Computed values

Calculations on the (0001) surface of SrGe4 (R-3m) with r²SCAN yield a work function of 4.66 eV.

With r2SCAN+rVV10, we obtain for the Ra<sub>2</sub>Sb<sub>2</sub>Te<sub>3</sub>(01-12) surface (R-3m, #166) a work function of 3.79 eV.

Calculations on the Fe<sub>3</sub>As(10-10) surface (P6<sub>3</sub>/mmc, #194) with r²SCAN yield a work function of 4.53 eV.

Calculations on the Nb<sub>3</sub>O(11-23) surface (R-3c, #167) with r²SCAN yield a work function of 4.13 eV.

Calculations on the LaMn<sub>2</sub>B<sub>6</sub>(101) surface (Immm, #71) with r²SCAN yield a work function of 3.33 eV.

Calculations on the Ni<sub>2</sub>Pt<sub>3</sub>(0001) surface (P-3m1, #164) with r²SCAN yield a work function of 5.06 eV.

Calculations on the Cr<sub>5</sub>Mn<sub>4</sub>FeH<sub>10</sub>(210) surface (P4/m, #83) with r²SCAN yield a work function of 3.94 eV.

Calculations on the Mg<sub>3</sub>Co<sub>2</sub>(210) surface (P4<sub>1</sub>32, #213) with r²SCAN yield a work function of 3.43 eV.

Calculations on the Y<sub>2</sub>Fe<sub>3</sub>Ru(01-15) surface (R-3m, #166) with GGA-PBEsol yield a work function of 3.54 eV.

Calculations on the (001) surface of YPtIn (Pnma) with r²SCAN yield a work function of 3.44 eV.

Calculations on the (111) surface of YPd4Au7 (P-1) with r²SCAN yield a work function of 4.86 eV.

With r²SCAN, we obtain for the OsCu<sub>2</sub>Zn<sub>3</sub>(511) surface (Cmmm, #65) a work function of 4.66 eV.

Calculations on the β-CoGa(221) surface with r²SCAN yield a work function of 4.60 eV.

With r²SCAN, we obtain for the Mn<sub>3</sub>N(11-21) surface (P6<sub>3</sub>22, #182) a work function of 4.07 eV.

With r²SCAN, we obtain for the (30-32) surface of V3Co3GaGe2 (P-62m) a work function of 4.41 eV.

Calculations on the Sn<sub>2</sub>Ge(211) surface (C2/m, #12) with r²SCAN yield a work function of 4.63 eV.